Q: What does r²SCAN give for Pd6Pt3Ga [P21/m]?
A: The zz component of the Ga electric-field-gradient tensor in its principal axis system is 3.01 ×10²¹ V/m², the Ga quadrupolar asymmetry parameter ηQ is 0.73, the Ga NQCC (absolute value) is 12.4 MHz and the highest pure quadrupole resonance frequency of gallium is 6.75 MHz.

Task: estimate the r²SCAN result for MgVCu4Al2 [P4/mmm].
Answer: zz component of the Mg electric-field-gradient tensor in its principal axis system 0.35 ×10²¹ V/m², Mg quadrupolar asymmetry parameter ηQ 0.27, Mg NQCC (absolute value) 1.67 MHz, highest pure quadrupole resonance frequency of magnesium 0.493 MHz, zz component of the V electric-field-gradient tensor in its principal axis system 0.85 ×10²¹ V/m² and V quadrupolar asymmetry parameter ηQ 0.64

Q: What does r²SCAN+rVV10 give for monoclinic C₈H₁₆N₂O₆Zn [#14]?
A: The zz component of the N electric-field-gradient tensor in its principal axis system is -8.67 ×10²¹ V/m², the N quadrupolar asymmetry parameter ηQ is 0.12, the N NQCC (absolute value) is 4.28 MHz, the highest pure quadrupole resonance frequency of nitrogen is 3.35 MHz, the zz component of the Zn electric-field-gradient tensor in its principal axis system is -4.99 ×10²¹ V/m² and the Zn quadrupolar asymmetry parameter ηQ is 0.78.

Task: estimate the r²SCAN+rVV10 result for orthorhombic BiAsS₃ [#62].
Answer: zz component of the Bi electric-field-gradient tensor in its principal axis system -2.84 ×10²¹ V/m², Bi quadrupolar asymmetry parameter ηQ 0.60, Bi NQCC (absolute value) 28.9 MHz, highest pure quadrupole resonance frequency of bismuth 4.68 MHz, zz component of the As electric-field-gradient tensor in its principal axis system -15.8 ×10²¹ V/m² and As quadrupolar asymmetry parameter ηQ 0.03

Q: What does r²SCAN give for MnFeAl [I4mm]?
A: The zz component of the Mn electric-field-gradient tensor in its principal axis system is -0.73 ×10²¹ V/m², the Mn quadrupolar asymmetry parameter ηQ is 0.00, the Mn NQCC (absolute value) is 5.84 MHz, the highest pure quadrupole resonance frequency of manganese is 1.75 MHz, the zz component of the Fe electric-field-gradient tensor in its principal axis system is 2.18 ×10²¹ V/m² and the Fe quadrupolar asymmetry parameter ηQ is 0.00.

Q: What does r²SCAN give for trigonal Ba₂NF [#164]?
A: The zz component of the Ba electric-field-gradient tensor in its principal axis system is -6.07 ×10²¹ V/m², the Ba quadrupolar asymmetry parameter ηQ is 0.00, the Ba NQCC (absolute value) is 34.7 MHz, the highest pure quadrupole resonance frequency of barium is 17.3 MHz, the zz component of the N electric-field-gradient tensor in its principal axis system is 0.46 ×10²¹ V/m² and the N quadrupolar asymmetry parameter ηQ is 0.00.

Q: What does r²SCAN+rVV10 give for triclinic NaPdH₂F₈ [#2]?
A: The zz component of the Na electric-field-gradient tensor in its principal axis system is 0.97 ×10²¹ V/m², the Na quadrupolar asymmetry parameter ηQ is 0.79, the Na NQCC (absolute value) is 2.44 MHz, the highest pure quadrupole resonance frequency of sodium is 1.34 MHz, the zz component of the H electric-field-gradient tensor in its principal axis system is 3.69 ×10²¹ V/m² and the H quadrupolar asymmetry parameter ηQ is 0.01.

Task: estimate the r²SCAN result for orthorhombic IrAsSe [#61].
Answer: zz component of the As electric-field-gradient tensor in its principal axis system 24.6 ×10²¹ V/m², As quadrupolar asymmetry parameter ηQ 0.07, As NQCC (absolute value) 185 MHz, highest pure quadrupole resonance frequency of arsenic 92.6 MHz, zz component of the Se electric-field-gradient tensor in its principal axis system 10.5 ×10²¹ V/m² and Se quadrupolar asymmetry parameter ηQ 0.33